First-principles data

At the r2SCAN+rVV10 level, the (11-20) surface of CdIn4As4Se (R3m) (ending in CdIn4As4Se over CdIn4As4Se) shows a surface energy σ of 0.65 J/m^2.

At the r2SCAN with HSE06 band edges level, Zn_Si in sinoite (N2OSi2) shows a full width at half maximum of the emission band at room temperature for electron capture at charge -1 of 0.71 eV.

At the HSE level, the (10-1) surface plane of CsO12P4Tb (P21) (half a plane of O termination above 2 O, half a plane of O and TbP, from the bulk band edges) (remark: 4f levels left out) shows a valence band maximum below the vacuum level of 9.31 eV.

At the r2SCAN with HSE06 band edges level, N_O in RTP (O5PRbTi) (4a site at (0.11, 0.81, 0.53)) shows a N_unpaired (q = +3) of 0.00, a N_unpaired (q = +2) of 1, a N_unpaired (q = +1) of 0.00, a N_unpaired (q = 0) of 1 and a N_unpaired (q = -1) of 0.00.

At the HSE level, a random alloy of Ca4Bi1.467Sb0.533O (I4/mmm) shows a conduction band edge near k = (0, 0, 0.48) relative to the VBM of 1.61 eV.

At the r2SCAN+rVV10 with HSE06 band edges level, Bi2SSe2 (Pnma) shows a p-type limit of EF − EV of 0.29 eV and an n-type Fermi-level limit below the conduction band edge of 0.02 eV.

According to r²SCAN, the (111) surface of Mg3N2 (Ia-3) (ending in 3 Mg over 3 Mg and 6 Mg) has a computed surface electronic gap of 1.18 eV.

At the r2SCAN with HSE06 band edges level, V_F in CaF10Zr2 (C2/c) (atomic position 4e: 0, 0.32, 0.25) shows a ZPL energy for hole capture by the 0 charge state of 6.75 eV, a relaxation energy for hole capture in charge state 0 of 1.71 eV, an average vibrational quantum for hole capture by a center of charge 0 of 47 meV, a lower bound on the HR factor for hole capture at charge 0 of 36.3, a classical barrier for nonradiative hole capture in charge state 0 of 3.71 eV and a free-to-bound emission peak (radiative hole capture, initial q = 0) of 5.04 eV.

At the HSE level, a random alloy of CuW0.375Mo0.625O4 (P-1) shows a computed bandgap energy of 3.37 eV.

At the r2SCAN+rVV10 level, the (01-18) surface plane of CdHgS2 (R3m) (CdS (out of CdHgS2) termination above CdHgS2, from the bulk band edges) shows a valence band maximum below the vacuum level of 6.19 eV.

According to r2SCAN with HSE06 band edges, O_F in F4InSc (C2/c) (site (0.21, 0.46, 0.69), multiplicity 8, Wyckoff letter f) has an acceptor ionization energy (-1/0) of 1.15 eV and a (-1/0) thermodynamic transition level below the conduction band edge of 2.53 eV.

According to r2SCAN+rVV10, Bi2RhSe4Br (C2/m) has a formation energy from the elements of -0.51 eV atom⁻¹.

According to HSE, Ca on La's site in rhombohedral LaAlO3 (R-3c) has a total magnetic moment in charge state +1 of 2 Bohr magnetons, a total magnetic moment in charge state 0 of 1 Bohr magnetons and a total magnetic moment in charge state -1 of 0 Bohr magnetons.

At the r2SCAN with HSE06 band edges level, O vacancy in Mg5ZnO6 (C2/m) (site 8j at 0.25 0.17 0.25) (remark: further charges may be stable) shows a (+1/+2) thermodynamic transition level above the valence band edge of 2.53 eV, a (+1/+2) thermodynamic transition level below the conduction band edge of 2.97 eV, a (0/+1) thermodynamic transition level above the valence band edge of 3.22 eV and a donor ionization energy (0/+1) of 2.28 eV.

At the r2SCAN with HSE06 band edges level, V_As in AsIrSb (P21/c) (remark: further charges may be stable) shows a N_unpaired (q = 0) of 1 and a N_unpaired (q = -1) of 0.00.

According to HSE, the Ca_Ga–In_Ga pair in beta-Ga2O3 (C2/m) has a binding energy of the complex (Ca_Ga (q = +1) + In_Ga (q = 0) → (Ca_Ga–In_Ga) (q = +1), energy cost of separating the pair) of 0.05 eV, a binding energy of the complex (Ca_Ga (q = 0) + In_Ga (q = 0) → (Ca_Ga–In_Ga) (q = 0), energy cost of separating the pair) of 0.03 eV and a binding energy of the complex (Ca_Ga (q = -1) + In_Ga (q = 0) → (Ca_Ga–In_Ga) (q = -1), energy cost of separating the pair) of 0.02 eV.

At the r2SCAN with HSE06 band edges level, C_O in La2MoO6 (I41/acd) (32g site at (0.17, 0.08, 0.84), under growth conditions most favorable to the defect) shows a ΔEf(q = +4) with the Fermi energy at the VBM of -2.27 eV, a ΔEf(q = +3) with the Fermi energy at the VBM of -1.22 eV, a ΔEf(q = +1) with the Fermi energy at the VBM of 1.39 eV and a ΔEf(q = 0) with the Fermi energy at the VBM of 3.37 eV.

At the r²SCAN level, the (100) surface plane of MgCu2-type Al2Ca (half a plane of Al termination above Ca) shows a mean of the two principal surface stresses (tension positive) of 1.1 N/m.

At the r2SCAN with HSE06 band edges level, V_S in CuLaOS (P4/nmm) (remark: further charges may be stable) shows an emission FWHM at room temperature for hole capture in charge state -2 of 0.37 eV.

According to r2SCAN with HSE06 band edges, Al_Mg in Mg3Nb2O8 (Cmce) (atomic position 8e: 0.25, 0.13, 0.25) (remark: further charges may be stable) has a (0/+1) thermodynamic transition level above the valence band edge of 5.04 eV, a donor ionization energy (0/+1) of 1.07 eV, an acceptor ionization energy (-1/0) of 5.47 eV and a (-1/0) thermodynamic transition level below the conduction band edge of 0.64 eV.

According to r2SCAN+U, the (10-11) surface plane of 9R-CsF3Ni (CsF termination above Cs, from the bulk band edges) has an E_vac − E_CBM of 0.78 eV.

At the r²SCAN level, skutterudite IrP3 (Im-3) shows a smallest phosphorus–phosphorus separation d_min of 2.24 Å and a shortest Ir–P distance of 2.35 Å.

At the r²SCAN level, the (0001) surface of Ca2LaCu6 (P6/mmm) (ending in half a plane of Ca2La over 6 Cu) shows an outward displacement of the outermost Ca atoms relative to the slab centre of -0.28 Å and an outward displacement of the outermost La atoms relative to the slab centre of -0.29 Å.

At the r2SCAN+rVV10 level, Bi2Pb3S4Se2 (R-3m) shows a computed bandgap energy of 0.66 eV.